Calculated properties

At the r2SCAN+rVV10 level, monoclinic C7H7FN2S (space group P2_1/c, monoclinic) shows a hole mass (normal to the ab plane) of 8.7 m_e and a hole mass (along b) of 14 m_e.
According to r2SCAN+U, trigonal AgBiCoF6 (space group P-31c, trigonal) has a hole mass (in the ab plane) of 8.1 m_e and a hole mass (along c) of 8.6 m_e.
According to r2SCAN+rVV10, tetragonal Sr(OH)Cl·2H2O (space group P4/nmm, tetragonal) has a hole mass (in the ab plane) of 6.1 m_e and a hole mass (along c) of 38 m_e.
According to r2SCAN+U, triclinic calcium manganese pyrophosphate (space group P-1, triclinic) has a hole mass (at 42° from c) of 27 m_e and a hole mass (at 33° from the normal to the ac plane) of 45 m_e.
According to r2SCAN+rVV10, trigonal strontium arsenide (space group P-3m1, trigonal) has a hole mass (in the ab plane) of 1.7 m_e and a hole mass (along c) of 0.19 m_e.
At the r²SCAN level, triclinic silver yttrium molybdate (space group P-1, triclinic) shows a hole mass (at 13° from the normal to the bc plane) of 1.1 m_e, a hole mass (at 18° from c) of 2.1 m_e and a hole mass (at 24° from [011]) of 32 m_e.
According to r²SCAN, orthorhombic Nb2Pd3Se8 (space group Pbam, orthorhombic) has a hole mass (along b) of 1.3 m_e, a hole mass (along c) of 1.8 m_e and a hole mass (along a) of 1.9 m_e.
At the r2SCAN+rVV10 level, CuInBr4 (space group P-42c) shows a hole mass (in the ab plane) of 6.7 m_e and a hole mass (along c) of 5.5 m_e.